First-principles data

Formula; Space group; Case; Theory; Remark; Theoretical band gap [eV]; measured
Cd4AsSe2I; I-42m; -; optPBE-vdW; -; 0.35; -
Ti5RhCo4; P4/mmm; (110) surface, 8.3 Å film; PBEsol; -; 0.00; -
Ta6W5Al; Immm; (001) surface, 6.8 Å film; r2SCAN+rVV10; -; 0.00; -
Sc3Ni2Ga; P4/mmm; (110) surface, 11.2 Å film; r2SCAN+rVV10; -; 0.00; -
UCuPO; P4/nmm; (100) surface, 3.7 Å film; HSE06; doubtful; 0.75; -
SrAgTaS4; P21/m; (100) surface, 11.8 Å film; r2SCAN+D3(BJ)-ATM+SOC; -; 1.99; -
La3FeAl3Si2; P-62m; -; r2SCAN+rVV10; -; 0.00; -
ZrRuCoAl; Imm2; -; vdW-DF3-opt1; -; 0.00; -
Ni2GaP; P2_1/c; (001) surface, 7.8 Å film; LDA; -; 0.00; -
Nb2CN; Imm2; -; WC; -; 0.00; -
NbW2Mo2S10; Cm; sheet, 1 layer; LDA; -; 0.00; -
AlB2; P6/mmm; (11-20) surface, 6.0 Å film; r2SCAN; -; 0.00; -
Hf4TiN5; I4/m; (100) surface, 10.6 Å film; HSE06; -; 0.00; -
Hf2WTiO8; Cmm2; -; HISS; doubtful; 1.36; -
BaIrGa2; P6_3/mmc; (10-10) surface, 11.1 Å film; PBEsol; -; 0.00; -
CdHg3Te4; R3m; -; OFR2; -; 0.00; -
Li2TiF6; P-31m; -; HSE06; -; 6.91; -
CaYPt2; Amm2; (110) surface, 10.0 Å film; HSE12s; -; 0.00; -
Sc3PtGa2Al3; P-62m; -; HSE06; -; 0.00; -
CaMgV4O10; Amm2; -; PBEsol; -; 0.47; -
CsHgBrI2; P2_1/m; (010) surface, 6.7 Å film; HSE06; -; 3.89; -
TiPdAu2; Pmmn; (100) surface, 9.4 Å film; TM; -; 0.00; -
Ga3Al2As2Sb3; I-4m2; (100) surface, 6.3 Å film; PBEsol+D3(BJ); doubtful: the cells may differ in a second way, such as a distortion that only some of them made, so their differences needn't come from the stated change; 0.00; -
TlFeBr3; Pnma; (010) surface, 7.6 Å film; HISS; -; 4.21; -
La3IrO7; Cmcm; -; HSE06; doubtful; 0.96; -
WCr; P4/nmm; -; HSE12s; -; 0.00; -
Zn2InAl2; I4/mmm; (100) surface, 7.9 Å film; r2SCAN; -; 0.00; -
Hf2PtS2Se4; Cm; -; rev-vdW-DF2; -; 0.66; -
CrB; Cmcm; (100) surface, 4.3 Å film; HSE06; -; 0.00; bulk CrB (orthorhombic, Bf type, Cmcm): band gap 0 eV (metallic, no gap)
TiMoSi; Pnma; (001) surface, 12.0 Å film; PBEsol+DMFT; -; 0.00; -
MgI2; P3m1; -; HSE06+D3; -; 4.48; -
TaNiB; Cmcm; (001) surface, 6.1 Å film; WC; -; 0.00; -